DFT results

We ran HSE06 on Si-site Pd in alpha-quartz SiO₂ (spin state with total moment 2 μB for defect charge 0 and 1 μB for defect charge -1, metastable form of the defect at charge 0) (remark: a lower state was found; such barriers missed their lab check, and real ones can be far lower) and found that its classical capture barrier from the configuration-coordinate curves (hole capture at charge -1) is 1.13 eV and its Marcus capture barrier (hole capture at charge -1) is 0.75 eV.

We ran PBE0-D3(BJ) on the gas-phase reaction MgClI → MgCl + I (remark: not checked against measurements) and found that its bond dissociation enthalpy at 298 K is 319.1 kJ/mol and its reaction entropy at 298 K and 1 bar is 120 J/(mol K).

We ran ωB97M-V//ωB97X-D3(BJ) on the gas-phase reaction SiCl3(CH2CH2CH3) + Si(NH2)(OSiH3)3 → SiCl2(NH2)(CH2CH2CH3) + SiCl(OSiH3)3 (second reactant: a molecular model of an amino group on oxide; surface modeled: silicon oxynitride) (remark: not checked against measurements) and found that its reaction enthalpy at 298 K is -2.9 kJ/mol, its Gibbs energy of reaction at 100 °C and 1 bar is -8.3 kJ/mol, its Gibbs energy of reaction at 200 °C and 1 bar is -9.3 kJ/mol, its Gibbs energy of reaction at 300 °C and 1 bar is -10.2 kJ/mol and its Gibbs energy of reaction at 400 °C and 1 bar is -11.0 kJ/mol.

We ran r2SCAN+rVV10 on polar orthorhombic ZrO₂ (space group 29) with a cation-site Ce fraction of 3.12% (stress-free cell, one SQS of composition Zr₃₁CeO₆₄, uniform +P to -P reversal, polar ↔ spacer layers) (remark: not checked against measurements) and found that its switching barrier is 36.8 meV per formula unit, its energy of the reversed state relative to the start, with the dopants left in place is -0.1 meV per formula unit and its spontaneous polarization (half the charge switched along c) is 52.4 μC/cm².

When an isolated Cu adatom on W(110) whose top layer contains Ti at a fraction of 1/4 is calculated with RPBE (remark: not checked against measurements; the added element's arrangement is assumed), the hopping diffusion barrier in the easiest direction is 0.454 eV.

When the electron-induced dipolar dissociation of gaseous Ti(SH)₃ into Ti(SH)₂⁺ and SH⁻ is calculated with PBE0-D3(BJ)//ωB97X-D3(BJ) (remark: not checked against measurements), the thermochemical threshold energy at 0 K is 8.64 eV.

We ran scalar-relativistic CCSD(T) on the isolated neutral Li–Co diatomic system (lowest state found, E(AB) − E(A) − E(B)) (remark: not checked against measurements) and found that its interaction energy (0.3 Å apart) is 706.3 eV, its interaction energy (0.35 Å apart) is 475.6 eV, its interaction energy (0.4 Å apart) is 332.9 eV, its interaction energy (0.45 Å apart) is 241.0 eV, its interaction energy (0.5 Å apart) is 179.1 eV and its interaction energy (0.6 Å apart) is 103.2 eV.

When Fe diffusion via vacancies in Al₂Cu in I4/mcm (Al-site species + V_Al pair, chemical-potential range cut off by elemental precipitation or spontaneous vacancies, stability against other compounds not imposed) is calculated with r2SCAN (remark: this method missed its lab check; an upper bound; a lower path may be missing; diffusion in real samples may be far faster), the activation energy of diffusion with equilibrium vacancies (Cu-rich) is 1.96 eV and the activation energy of diffusion with equilibrium vacancies (Al-rich) is 2.20 eV.

We ran HSE06 on r2SCAN+rVV10 geometries on a free-standing ZrO₂ slab (parent phase: monoclinic P21/c, orientation: (101), cation layers: 5) (adsorbate-free) (remark: not checked against measurements; the k-mesh can miss a band edge) and found that its electron affinity (from the bulk band edge, mean of both faces) is 1.91 eV.

When a Pca2_1 HfO₂ (011) slab in vacuum (8 cation layers) (polar axis c, with 1 × (O²⁻ added on the positive face and O²⁻ taken off on the negative face) per 37 Å² cell) is calculated with r2SCAN+rVV10 (remark: not checked against measurements; it may have no barrier to the lower form; only metastable), the mean bond length of O bound to 2 cations (at the polarization's negative face) is 2.04 Å, the mean Bader charge of O bound to 2 cations (at the polarization's negative face) is -1.33 e, the mean bond length of O bound to 3 cations (at the polarization's negative face) is 2.12 Å and the mean Bader charge of O bound to 3 cations (at the polarization's negative face) is -1.32 e.

When the isolated neutral Ca–In diatomic system (lowest state found, E(AB) − E(A) − E(B)) is calculated with scalar-relativistic LDA (remark: not checked against measurements), the interaction energy (0.25 Å apart) is 10109.9 eV, the interaction energy (0.3 Å apart) is 6678.6 eV, the interaction energy (0.35 Å apart) is 4496.3 eV, the interaction energy (0.4 Å apart) is 3153.5 eV, the interaction energy (0.45 Å apart) is 2284.7 eV and the interaction energy (0.5 Å apart) is 1702.5 eV.

When CoSi₂ in Fm3̄m (fluorite-type structure, in uniaxial strain normal to (111), lateral lattice held) is calculated with PBEsol, the true tensile stress (at 18% tensile strain) is 28.9 GPa, the true tensile stress (at 21% tensile strain) is 31.8 GPa and the true tensile stress (at 24% tensile strain) is 33.4 GPa.

When the aqueous oxidation of the Si-Si bond of Si(OSiH3)2(SiH3)-SiH3 (a cluster model of silicon under its native oxide) by peracetic acid (3 additional explicit water molecules, 1 M etchant, stepwise oxidation) is calculated with LC-ωPBE-D3(BJ)/SMD//B3LYP-D4 (remark: this method missed its lab check), the Gibbs energy barrier at 25 °C (largest rise from the reactants or any minimum reached first) is 106.3 kJ/mol and the log10 of the Eyring rate per bond in s⁻¹ (25 °C, 1 mol/L of etchant) is -5.8.

We ran scalar-relativistic r2SCAN on an isolated pair of neutral Rh and Sb atoms (lowest electronic state found, positive if the Sb end is positive) and found that its dipole moment (0.8 Å apart) is 2.06 D, its dipole moment (0.9 Å apart) is 1.01 D, its dipole moment (1 Å apart) is 0.82 D, its dipole moment (1.1 Å apart) is 1.65 D, its dipole moment (1.2 Å apart) is 0.48 D and its dipole moment (1.3 Å apart) is 0.17 D.

When Hf-site La in ZrHfO₄ in Pc (polar orthorhombic phase, Hf and Zr in alternate (001) planes, charge 0, spin 1/2, about C1 symmetry, nucleus: O with 1 Hf at 2.02 Å, 1 Zr at 2.15 Å, 1 O at 2.28 Å and 1 La at 2.51 Å, 2.28 Å from the atom with the most spin) is calculated with PBEsol on HSE06 geometries (remark: a lower, rearranged state exists; the defect's images may have set the spin's place), the isotropic ¹⁷O hyperfine coupling a is -28.8 MHz, the axial ¹⁷O hyperfine coupling b (A∥ = a + 2b) is -54.6 MHz, the quadrupole coupling eQVzz/h of ¹⁷O is -5.30 MHz and the net spin on the atom (in its Voronoi cell) is 0.355 electrons.

When Mo-site In in 2H-MoSe₂ is calculated with DD-RSH-CAM (remark: this method missed its lab check on levels), the zero phonon line (electron capture at charge 0) is 0.87 eV, the relaxation energy (electron capture at charge 0) is 0.04 eV, the emission peak if radiative (electron capture at charge 0) is 0.83 eV and the emission width at 300 K (electron capture at charge 0) is 0.10 eV.

When the aqueous oxidation of the Si-Si bond of SiH3-SiH3 (a cluster model of silicon) by H2O2 with HCl (3 extra explicit H2O, preassociated etchant at 1 mol/L, concerted oxidation) is calculated with B3LYP-D4/C-PCM (remark: this method missed its lab check), the Gibbs energy rise at 25 °C (between the two points that set ωB97M-V's barrier) is 122.7 kJ/mol.

When the gas-phase reaction Co(MeCp)(C2H4)2 + NH3 → Co(NH2)(C2H4)2 + MeCpH is calculated with PBE0-D3(BJ) (remark: not checked against measurements; the products need a change of spin; the barrier from the reactants' complex may be much higher), the activation enthalpy at 298 K (one step, from separated reactants) is 164.9 kJ/mol and the activation entropy at 298 K and 1 bar (one step, from separated reactants) is -122 J/(mol K).

When the gas-phase reaction [AlHCl2]2 → 2 AlHCl2 is calculated with ωB97M(2)//PBE0-D3(BJ) (remark: not checked against measurements), the dissociation enthalpy at 298 K is 121.4 kJ/mol.

When a (110)-cut slab of alpha-PbO₂-type GeO₂ (Pbcn) with 5 cationic layers and vacuum on both sides (clean slab, indexed to a 4.3 × 5.3 × 4.8 Å bulk cell) is calculated with r2SCAN on r2SCAN+rVV10 geometries (remark: not checked against measurements), the surface energy (mean of both faces) is 1.4 J/m2, the energy relative to the bulk rutile (P42/mnm) phase is 403.2 meV per cation, the energy of the crystal that it was cut from relative to the bulk rutile (P42/mnm) phase is 108.8 meV per cation and the magnitude of the difference between its faces' vacuum levels is 0.01 eV.

When an In atom (bonded to 6 O; 3.13 Å from the defect) at interstitial H (charge +1; as a hydroxyl; nearest metals In at 2.6 Å, In at 2.7 Å, In at 2.7 Å, In at 2.8 Å and In at 3.0 Å) in amorphous ternary oxide containing indium and zinc in a mole ratio of 5 to 1 is calculated with r2SCAN (remark: not checked against measurements; a learned potential made the glass; without the cell's charged background, about 0.2 eV higher per unit of positive charge; with the core hole its sign may differ), the initial-state In 1s binding-energy shift (relative to its element's mean in the defect-free film) is 0.17 eV and the initial-state In 1s binding-energy shift (relative to the same atom without the defect) is 0.17 eV.

When the reaction O-H* + HfCp(OMe)3 → O-Hf(OMe)3* + CpH (HfCp(OMe)3 = (cyclopentadienyl)trimethoxohafnium) on Cu₂O(100) with 5.6 bridging OH/nm² (model of native copper oxide) (1.43 nm² supercell, gas pressure 10 Pa) is calculated with transition-state theory on HSE06-D3(BJ)//r2SCAN+rVV10 (remark: r2SCAN+rVV10 missed its lab check on sticking probabilities; with estimated vibrations), the log10 of the net rate per site in s⁻¹, ignoring competing reactions (150 °C) is 0.5, the log10 of the net rate per site in s⁻¹, ignoring competing reactions (250 °C) is -0.4, the log10 of the net rate per site in s⁻¹, ignoring competing reactions (350 °C) is -1.0 and the log10 of the net rate per site in s⁻¹, ignoring competing reactions (450 °C) is -1.4.

When an O atom (bonded to 3 In and 1 Zn; 3.45 Å from the defect) at an O vacancy holding two H (charge +2; as one H on metal and a hydroxyl; the missing O was bonded to 2 Ga and 1 Zn; nearest metals Ga at 1.8 Å, Ga at 1.9 Å, Zn at 2.5 Å, Zn at 3.9 Å and Ga at 3.9 Å) in amorphous InGaZnO₄ (a-InGaZnO₄) is calculated with HSE06 on r2SCAN geometries (remark: such values missed their lab check; a learned potential made the glass), the quadrupole coupling C_Q of ¹⁷O is -2.63 MHz.

We ran HSE06-D3(BJ)//r2SCAN+rVV10 on the etch step (*Si)2SiBr2 + Br(g) → (*Si)SiBr3 + *Si• (Br• breaking the Si-Si back bond; once the site has reacted with 1 Br2) on (2×1)-reconstructed Si(100) carrying one Br on every dimer atom (1.18 nm² surface cell) (remark: this method missed its lab check on barriers; a barrierless path may exist; a lower path may exist; includes the strain of a crowded layer; one ligand starts as a bridge to another atom; other bonds change too; semilocal DFT tends to lower or remove radicals' barriers; the saddle covers only part of the step) and found that its reverse barrier is 0.92 eV.

We ran rev-vdW-DF2 on the reaction Zn(Me-amd)(C2H5)* → Zn(Me-amd)* + C2H5* on Cu(111) (Me-amd: N,N'-dimethylacetamidinate) (remark: this method missed its lab check; only an estimate, as no saddle converged; a reactant or product has no intact minimum) and found that its energy of the transition state relative to the gas-phase reactant is -0.97 eV.

We ran r2SCAN+rVV10 on polar orthorhombic (Pca21) Hf0.5Zr0.5O2 ((001) film at -1% biaxial strain, one quasi-random Hf16Zr16O64 cell, single domain, axis 1 the long one and 3 along the polarization as counted from fluorite) and found that its clamped-ion piezoelectric constant e33 is 0.66 C/m², its internal-strain part of the piezoelectric constant e33 is -1.88 C/m² and its clamped-ion elastic constant C33 is 447 GPa.

When the reaction [C4H9O3P]H* + HfCl4 → [C4H9O3P]HfCl3* + HCl at a full inhibitor layer of butylphosphonic acid (bound by BuPO3H2 → PC4H10O3* + H*; 3.8 per nm²) on clean C54-TiSi₂(001) surface (1.57 nm² supercell, gas pressure 10 Pa) is calculated with transition-state theory on r2SCAN+rVV10 (remark: not checked against measurements; the slab has a lower form; with estimated vibrations), the Arrhenius activation energy of the reaction from the adsorbed state (250 °C) is 0.60 eV, the log10 of the prefactor of the reaction from the adsorbed state in s⁻¹ (250 °C) is 13.1, the log10 of the rate constant of the reaction from the adsorbed state in s⁻¹ (250 °C) is 7.3 and the log10 of the reaction probability per collision (250 °C) is 0.0.

We ran PBE0-D3(BJ) on the gas-phase reaction BH2(NHMe) → BH2 + NHMe and found that its B-N distance to the leaving ligand in the reactant is 1.383 Å, its total Wiberg-Mayer bond order to the leaving ligand is 1.48, its relaxed force constant of the bond that breaks is 697 N/m, its Bader charge on the leaving ligand in the reactant is -0.70 e and its electronic dissociation energy to unrelaxed fragments is 596 kJ/mol.

We ran harmonic transition-state theory on rev-vdW-DF2 on the reaction NH3* + F* → NH2* + HF* on Si-terminated tetragonal MoSi2(112) (remark: this method missed its lab check on barriers) and found that its log10 of the forward rate constant in s⁻¹ (200 °C, per site at unit coverages) is 0.7, its log10 of the forward rate constant in s⁻¹ (300 °C, per site at unit coverages) is 3.2 and its log10 of the forward rate constant in s⁻¹ (400 °C, per site at unit coverages) is 4.5.

When NbRhSi in Pnma (r2SCAN structure, axes b < a < c) is calculated with HSE06 + Boltzmann transport with a constant mean free path (remark: not checked against measurements), the transverse orbital magnetoresistance Δρ/ρ (averaged over three axes, with field times mean free path at 100 T nm) is 2.7 %, the transverse orbital magnetoresistance Δρ/ρ (averaged over three axes, with field times mean free path at 1000 T nm) is 92 %, the longitudinal orbital magnetoresistance Δρ/ρ (averaged over three axes, with field times mean free path at 100 T nm) is 1.2 % and the longitudinal orbital magnetoresistance Δρ/ρ (averaged over three axes, with field times mean free path at 1000 T nm) is 29 %.

We ran LAK on r2SCAN geometries on an O atom (bonded to 3 In and 1 Zn; 2.89 Å from the defect) at an O vacancy holding one H (charge +1; as H on metal; the missing O was bonded to 1 In, 1 Ga and 1 Zn; nearest metals Ga at 1.8 Å, In at 2.1 Å, Zn at 2.4 Å, In at 3.2 Å and Zn at 3.3 Å) in amorphous indium gallium zinc oxide with an atomic ratio of In:Ga:Zn = 4:2:3 (remark: such values missed their lab check; a learned potential made the glass) and found that its quadrupole coupling C_Q of ¹⁷O is -1.18 MHz.

When the etch step (*N)2SiF2 + HCl(g) → (*N)SiClF2 + *NH (HCl breaking the Si-N back bond; once the site has reacted with 1 HF) on non-crystalline Si₃N₄ with surface concentrations [NH₂] = 4.3 nm⁻² and [NH] = 4.3 nm⁻² (reacting Si: initial d(Si-F) = 1.59, 1.61 Å, d(Si-N) = 1.73, 1.75 Å, 1.73 Å bond broken, 1.16 nm² supercell) is calculated with rev-vdW-DF2//r2SCAN+rVV10 (remark: not checked against measurements; one patch of a glass that a learned potential made; one site of one small amorphous model; other bonds change too; the surface is metastable, as it has a lower form), the reaction energy (from the separated reactants to the product, at the best site found) is -0.79 eV.